Simulation summary

We ran PET-OMat-S (machine-learned potential) on SnGe [I2_12_12_1] ((001) in-plane biaxial strain of -1.6%) and found that its cell volume per atom is 29.4 Å^3/atom. When InGaAlN3 [P3m1] (-1.5% biaxial strain in the (0001) plane) is calculated with MACE-MPA-0 (machine-learned potential), the cell volume per atom is 12.3 Å^3/atom. When chromium(II) oxide [P4_2/mmc] ((001) in-plane biaxial strain of +1.6%) is calculated with CHGNet 0.3.0 (machine-learned potential), the strain energy Es is 2.296 meV atom⁻¹ and the average in-plane stress (tensile positive) is 1.775 GPa. When Al2TaNbO8 [I-4m2] is calculated with DFT-LDA, the cell volume per atom is 10.4 Å^3/atom. We ran DFT (r2SCAN) on Al8P3As5 [Amm2] and found that its volumetric mass density is 3.234 g/cm^3, its avg. NN distance rNN is 2.405 angstrom, its lattice parameter a is 3.959 angstrom, its b-axis lattice constant is 15.83 angstrom, its c-axis length is 11.20 angstrom and its mean bond length between the Al site and its 4 nearest neighbours is 2.425 angstrom. We ran DFT (PBE) on rhombohedral antimony [R-3m] (biaxially strained by +2% in the (0001) plane, cell otherwise fixed) and found that its avg. NN distance rNN is 2.977 angstrom, its shortest bond length from Sb to its first coordination sphere is 2.977 angstrom and its longest Sb bond length in the first coordination shell is 2.977 angstrom. When HfNbO4 [P4/mmm] is calculated with MACE-MPA-0 (machine-learned potential), the compression modulus is 273 GPa. We ran AM05 on LiNbF3 [P6_3/mmc] and found that its electronic density of states near the Fermi level (within about 0.2 eV) is 1.242 states/eV per atom. We ran GW (G0W0@PBE) on AlBN2 [P3m1] (-3% biaxial strain in the (0001) plane, other dimensions held) and found that its theoretical E_gap is 4.91 eV. When hafnium silicate [P-3m1] is calculated with DFT-LDA (remark: doubtful: it includes the strain energy of another functional's geometry), the E_form is -3.16 eV per atom. In experiments on HfSiO4 (hafnon (zircon structure), I41/amd), the formation enthalpy is -2050.6 kJ/mol (298 K, drop solution calorimetry). We ran DFT (PBE) on NaLiTaNbO6 [C2] ((100) in-plane biaxial strain of +1%) and found that its mh* (harmonic average over directions) is 2.181 m0, its strain energy Es is 0.918 meV atom⁻¹ and its average in-plane stress (tensile positive) is 1.401 GPa. When Pt2Zn3 [P6_3/mmc] is calculated with PET-OMat-S (machine-learned potential), the compression modulus is 106 GPa. We ran revPBE+D3(BJ) on calcium magnesium oxide [Fd-3m] (remark: doubtful: it includes the strain energy of another functional's geometry) and found that its E_form is -2.78 eV per atom. We ran DFT (PBE) on SnVH3 [Cmcm] and found that its magnetic moment per atom is 0.31 Bohr magnetons per atom. When Si3C [P-4m2] is calculated with LDA+SOC, the theoretical E_gap is 0.00 eV. When Mg2BiSb3O12 [Cmm2] is calculated with DFT (r2SCAN), the G_VRH is 96.34 GPa, the E_VRH is 244.0 GPa, the polycrystalline Poisson's ratio ν (Hill average) is 0.267, the longitudinal sound velocity vl (polycrystalline) is 6.827 km s⁻¹ and the polycrystalline transverse sound velocity is 3.852 km s⁻¹.